DFT results

We ran r²SCAN+rVV10 on trimethylgallium (TMG) on pristine NiO(100) (molecularly adsorbed at 0.73 per nm²) (remark: no Hubbard U) and found that its length of the shortest adsorbate-to-surface Ga-Ni bond is 2.69 Å, its length of the shortest adsorbate-to-surface C-Ni bond is 2.40 Å, its length of the shortest adsorbate-to-surface Ga-O bond is 2.02 Å, its largest change in Ga-C bond length on adsorption is 0.079 Å and its largest change in C-H bond length on adsorption is 0.013 Å.